Computed values

Formula, Symmetry, System, Method, Remark, Result
AgErNi₄, #216, -, DFT-PBEsol, "doubtful: the run may have ended in a false, metastable or unconverged electronic or spin state", density of states within about 0.2 eV of the Fermi level 3.405 states/eV per atom; spin polarisation near the Fermi level -78.95 %; largest spin moment on one atom 2.604 μB
Al₄NbTa₃, #139, at the lattice parameters of Ta₃NbRu₄, DFT-PBEsol, -, density of states within about 0.2 eV of the Fermi level 0.683 states/eV per atom